| compound | space group | theory | calculated band gap [eV] |
|---|---|---|---|
| Sn₂Al₂CuP₅ | P2₁2₁2, No. 18 | r2SCAN+rVV10 | 0.85 |